First-principles data

compound; case; functional; remark; surface stress along the 5.11 Å cell edge (tensile positive) [N/m]; surface stress τ transverse to the 5.11 Å unit-cell edge (τ > 0 tensile) [N/m]; absolute shear surface stress along the 5.11 Å lattice vector [N/m]
m-Hf0.5Zr0.5O2 (001) slab in vacuum (P21/c, 6 cation layers); Hf and Zr in alternate planes, with 2 H2O taken up on each face per 27 Å² cell; r²SCAN+rVV10; not checked against measurements; 0.06; 1.30; 0.57